IrBaGe (space group P213) by PET-MAD-S 1.6 (machine-learned potential) -> volume per atom 25.6 Å^3/atom
ordered Cs0.5Rb1.5GeCl3Br (space group Amm2) by HSE06 -> volume per atom 34.2 Å^3/atom
ordered Hf0.25Zr0.75Sb0.5P0.5 (space group Cm) by PET-OMAD-S (machine-learned potential) -> volume per atom 20.5 Å^3/atom
ScWO4 (space group Cmmm) by PBEsol -> volume per atom 11.5 Å^3/atom